DFT results

single Ta atom adsorbed on clean RuAl(110), no reaction with the surface; DFT-PBEsol (remark: the same calculation in r2SCAN+rVV10 missed its lab check); energy released on adsorbing a free atom from vacuum (positive if exothermic) 8.25 eV